Simulation summary

According to HSE06, a threefold-coordinated As with a dangling bond, bonded to one As, one Ga and one In, near the interface of Al2O3 on the As-terminated In0.5Ga0.5As(001) surface (1.4 Å into the In0.5Ga0.5As from interface 2, the lower As-terminated (001) face of In0.5Ga0.5As against Al2O3, total charge 0, reaction: among the atoms of As-H + HCl, a step that breaks As-H, As-H and Ga-As and forms As-As and H-H) (remark: one path at one site in one model; a more direct path may be much lower; not checked against measurements) has an energy of the transition state relative to the neutral passivated site alone and HCl in the gas of 1.37 eV.